Simulation summary

orthorhombic Cu2GeSe3, (010)-oriented surface, d_slab = 17.5 Å by GGA-PBEsol → WF 4.79 eV
HfZr2Se3Te3, point defect As_Te (site 3 of 3) in a sheet, 1/9 substitution by r²SCAN (remark: doubtful) → WF 5.49 eV
GdHg, thin (110)-oriented layer, thickness ≈ 13 Å, Mn substituted for the outermost Gd by GGA-PBEsol → WF 3.92 eV
MoCo2Pt (space group I-4m2), (100)-oriented surface, d_slab = 3.7 Å by r²SCAN (remark: doubtful: the run may have ended in a false, metastable or unconverged electronic or spin state) → WF 4.86 eV
CrRh2 (space group Cmcm), (010)-oriented surface, d_slab = 20.5 Å by r²SCAN+rVV10 → WF 5.06 eV
MnFe (space group R-3m), (11-20) surface, 6.1 Å film by MS1 (remark: doubtful) → WF 3.79 eV
V4MnAl (space group P4/mmm), (110)-oriented surface, d_slab = 6.3 Å by GGA-PBEsol (remark: doubtful) → WF 4.70 eV
Mn2FeCo (space group I4/mmm), (100) surface, 6.9 Å film by HSE06 (remark: doubtful) → WF 3.77 eV
PuRu (space group Pm-3m), (110) surface, 4.7 Å film by GGA-PBEsol (remark: doubtful) → WF 3.40 eV
Sc2BiO2 (space group I4/mmm), (101)-oriented surface, d_slab = 7.0 Å by MS-B86bl (remark: doubtful: the k-mesh, or the interpolation on it, may be too coarse) → WF 2.82 eV
HfTaNb (space group I4mm), (100) surface, 6.7 Å film by GGA-PBEsol → WF 3.64 eV
WMo, thin (100)-oriented layer, thickness ≈ 8 Å, Ru substituted for the outermost Mo by LDA → WF 4.50 eV